DFT results

MFM capacitor at 0 V (ferroelectric: tetragonal P4mm BaTiO$_3$ (001), both electrodes: Al (001)), 16 cation planes thick, ending in TiO2 below and BaO above, fcc Al strained to fit the film, abrupt single-domain model, polarized away from the top interface, at the interface that the polarization points away from; r2SCAN+rVV10 (remark: not checked against measurements; an electrode reconstructed); distance between the film's outermost cation plane and the first electrode plane 2.81 angstrom; intralayer buckling of the electrode's 1st layer 1.03 angstrom; Q$_{Bader}$/A of the electrode's nearer half 3.26 e/nm²; mean Bader charge q$_{Bader}$ of the film's outermost O -1.58 e; maximum vertical offset Δz of the film's O from its outermost cations (positive toward the electrode) 0.51 angstrom